{"compound": "WIr2Rh", "space_group": "Amm2", "system": "neutral W-on-Rh antisite, 32-atom cell", "method": "r²SCAN", "average outward relaxation of the first-neighbor shell around the defect [Å]": 0.001, "maximum atomic displacement in the host lattice [Å]": 0.015}
{"compound": "Hf2Ge", "space_group": "I4/mcm", "system": "Hf-site Ti, 1 in 16", "method": "rev-vdW-DF2", "electronic density of states near the Fermi level (within about 0.4 eV) [states/eV per atom]": 0.467}